Calculated properties

| compound | space group | functional | effective DOS Nv (T = 300 K) [cm^-3] | separation of the two highest valence bands in the VBM spin channel [eV] | ΔE to VB top of opposite spin [eV] |
|---|---|---|---|---|---|
| K5TiCl8 | Cmmm | r2SCAN+U+rVV10 | 6.4e+20 | 1.64 | 1.72 |